Formula; Space group; Theory; γ_surf [J/m²]
(112) Lu₃RhO₆ surface; P2₁/c, no. 14; r2SCAN+rVV10; 1.75